Relaxed structures from a DFT study of the reaction Ti(C6H6)2* → Ti(cyclo[CCHCHCHCHCH])(C6H6)* + H* on Si-terminated C54-TiSi2(111) precovered with 7.7 CH3 per nm²

They can include metastable forms and reference structures, such as a clean host or a free molecule. Learned potentials proposed many of the starting structures, and made any amorphous part.

A slab (C14H42Si64Ti32), relaxed in rev-vdW-DF2 with the first 40 atoms held:
152
Lattice="13.9682 0 0 -5.9337 13.0041 0 0 0 27.5" pbc="T T F"
Si 10.981 0.555 6
Si 1.509 2.181 6
Si 6.006 3.806 6
Si 10.502 5.432 6
Si 1.03 7.057 6
Si 5.526 8.683 6
Si -3.946 10.308 6
Si 0.551 11.934 6
Si 8.08 1.548 6.934
Si -1.392 3.174 6.934
Si 3.104 4.799 6.934
Si 7.601 6.425 6.934
Si -1.871 8.05 6.934
Si 2.625 9.676 6.934
Si 7.122 11.301 6.934
Si -2.35 12.927 6.934
Ti 13.449 0.798 7.256
Ti 3.977 2.423 7.256
Ti 8.473 4.049 7.256
Ti -0.999 5.674 7.256
Ti 3.498 7.3 7.256
Ti 7.994 8.925 7.256
Ti -1.478 10.551 7.256
Ti 3.019 12.176 7.256
Ti 6.051 0.165 8.19
Ti 10.548 1.791 8.19
Ti 1.076 3.416 8.19
Ti 5.572 5.042 8.19
Ti 10.068 6.667 8.19
Ti 0.597 8.293 8.19
Ti 5.093 9.918 8.19
Ti -4.379 11.544 8.19
Si 1.948 1.04 8.512
Si 6.445 2.666 8.512
Si 10.941 4.291 8.512
Si 1.469 5.917 8.512
Si 5.965 7.542 8.512
Si -3.506 9.168 8.512
Si 0.99 10.793 8.512
Si 5.486 12.419 8.512
Si 12.986 2.085 9.428
Si 3.518 3.688 9.439
Si 8.503 0.473 9.466
Si 8.014 5.331 9.462
Si -1.461 6.938 9.485
Si 3.079 8.575 9.487
Si 7.508 10.205 9.458
Si -1.935 11.838 9.484
Si 8.821 2.921 9.739
Si -0.638 4.521 9.693
Si 3.862 6.164 9.703
Si 8.339 7.785 9.749
Si -1.129 9.404 9.749
Si 3.377 11.037 9.726
Si 7.889 12.678 9.694
Si 4.344 1.269 9.778
Si 10.382 5.488 10.448
Si 10.902 0.669 10.524
Si 0.535 12.053 10.45
Si 5.94 3.917 10.561
Si 1.007 7.19 10.557
Si -4.025 10.397 10.555
Si 1.471 2.256 10.657
Si 5.42 8.773 10.742
Ti 1.818 4.778 11.013
Ti 11.339 3.129 11.107
Ti 1.354 9.683 11.111
Ti 5.797 11.315 11.108
Ti 6.772 1.539 11.181
Ti 6.41 6.362 11.196
Ti -3.21 7.984 11.232
Ti -3.57 12.858 11.229
Ti 13.313 0.877 11.846
Ti 3.85 2.504 11.901
Ti 8.359 4.158 11.911
Ti -0.997 5.692 11.861
Ti 3.421 7.379 11.915
Ti 7.873 9.023 11.887
Ti -1.547 10.603 11.922
Ti 3.002 12.317 11.856
Si 4.319 4.987 12.109
Si 8.289 11.513 12.088
Si -0.159 3.299 12.201
Si 9.229 1.817 12.404
Si -0.757 8.224 12.4
Si 3.639 9.861 12.604
Si 10.625 5.458 12.713
Si 0.586 11.851 12.743
Si 4.433 0.121 12.908
Si 1.11 6.539 12.88
Si 8.55 6.673 12.905
Si 11.097 0.247 13.037
Si 6.061 3.503 13.084
Si -3.905 10.129 13.06
Si 1.432 1.482 13.339
Si 5.658 7.765 13.353
H 3.325 3.375 13.783
H 7.613 9.537 13.887
H 6.013 10.303 13.935
C 9.227 2.785 14.108
H 8.753 3.797 14.107
H 3.208 7.407 14.106
C -0.809 9.095 14.147
C 6.525 9.347 14.09
H -1.218 10.137 14.147
H 2.688 12.557 14.093
C 2.483 2.816 14.253
C 1.59 12.458 14.263
C 2.2 6.988 14.363
H 7.155 0.446 14.548
H 10.258 2.933 14.459
H 1.794 3.615 14.568
H 0.197 9.174 14.584
C 3.528 10.031 14.561
H 7.958 12.931 14.677
C 8.778 6.816 14.836
H -1.466 8.513 14.811
H 2.463 9.944 14.821
C 4.435 0.12 14.855
C 0.753 0.608 14.912
H 8.657 2.206 14.851
H 4.898 5.863 14.853
H 2.395 6.068 14.935
H 3.898 10.986 14.95
C 11.211 0.26 14.972
C 6.114 3.41 15.014
C 5.464 6.79 15.003
H 9.854 6.939 15.037
H 1.723 7.736 15.012
C -3.874 10.153 14.991
H 2.896 2.324 15.146
H 4.052 9.23 15.097
H 1.474 11.756 15.102
H 3.401 0.111 15.222
H 6.544 9.142 15.175
H 4.93 1.001 15.284
H 11.773 1.139 15.318
H 6.504 2.431 15.329
H 8.456 5.892 15.342
H 8.254 7.665 15.293
H -1.005 12.228 15.261
H 5.815 12.364 15.311
H 1.525 0.013 15.423
H 10.219 0.272 15.448
H 5.107 3.528 15.442
H 6.766 4.185 15.44
H -3.673 9.144 15.378
H 9.113 10.477 15.374
H -3.105 10.835 15.38
H 6.424 6.538 15.467
H 0.389 1.38 15.611
H 4.912 7.418 15.725
